First-principles data

* barium zirconium selenide (BaZrSe3) (Pm-3m, no. 221): r2SCAN (remark: doubtful) lowest optical phonon at the zone centre (negative if imaginary) -40.78 cm⁻¹, mean electronic relative permittivity 10.73, long-wavelength refractive index (mean over directions) 3.276
* Cu2Al (Cmc21, no. 36): HSE06 lowest optical phonon at the zone centre (negative if imaginary) 71.96 cm⁻¹
* CrB-type NbB (Cmcm), +4.5% shear strain between [001] and [010]: r2SCAN lowest optical phonon at the zone centre (negative if imaginary) 221.3 cm⁻¹
* K3Sc3Se2STe3 (Cm, no. 8): r2SCAN lowest optical phonon at the zone centre (negative if imaginary) 85.76 cm⁻¹, mean electronic relative permittivity 6.603, long-wavelength refractive index (mean over directions) 2.570
* MoPd3 (R-3m, no. 166), +4.5% shear, axes [1-100] and [11-20]: r2SCAN lowest optical phonon at the zone centre (negative if imaginary) 66.17 cm⁻¹
* Hg2Zn3S3Se2 (R3m, no. 160): PBEsol lowest optical phonon at the zone centre (negative if imaginary) 20.84 cm⁻¹
* PdPtNiSi3 (R3m): PBEsol lowest optical phonon at the zone centre (negative if imaginary) 83.74 cm⁻¹
* In2AlGaB2N6 (P1, no. 1), P = 3 GPa: r2SCAN lowest optical phonon at the zone centre (negative if imaginary) 118.0 cm⁻¹, mean electronic relative permittivity 5.378, long-wavelength refractive index (mean over directions) 2.319
* LaNiCu2 (R-3m, no. 166): SevenNet-0 (machine-learned potential) lowest optical phonon at the zone centre (negative if imaginary) 79.53 cm⁻¹
* Zr2CuGe (P4/mmm, no. 123): HSE06 lowest optical phonon at the zone centre (negative if imaginary) 80.54 cm⁻¹
* wolfram (W) (P6/mmm, no. 191): r2SCAN lowest optical phonon at the zone centre (negative if imaginary) -230.1 cm⁻¹
* caesium hexafluoroosmate(V) (CsOsF6) (R-3m, no. 166), +3.6% shear, axes [1-100] and [11-20]: MACE-MPA-0 (machine-learned potential) lowest optical phonon at the zone centre (negative if imaginary) 29.36 cm⁻¹
* rhombohedral bismuth iron oxide (R3c, no. 161), -1.5% [0001] uniaxial strain: HSE06 lowest optical phonon at the zone centre (negative if imaginary) 78.89 cm⁻¹
* BaCa2SeO6 (R-3), -2% biaxial strain in the (0001) plane: HSE06 lowest optical phonon at the zone centre (negative if imaginary) 95.51 cm⁻¹
* Sr2BaAl (P4mm), on the lattice of Sr2CaAl: HISS lowest optical phonon at the zone centre (negative if imaginary) 56.72 cm⁻¹
* MgPt4AgSb (P4/mmm, no. 123): PBEsol lowest optical phonon at the zone centre (negative if imaginary) 70.10 cm⁻¹, resistivity from phonons at 300 K (in the basal plane) 8.050 μΩ cm, resistivity from phonons at 300 K (along c) 6.558 μΩ cm, electron-phonon coupling constant λ 0.184, electrons' mean free path at 300 K 19.73 nm